DFT results

compound	symmetry	functional	remark	ΔH$_{mix}$ relative to MoPd$_{8}$ (I4/mmm) and MoRh$_{8}$ (I4/mmm) [meV per atom]
MoPdRh7	Imm2	optB88-vdW	doubtful: it includes the strain energy of another functional's geometry	13.75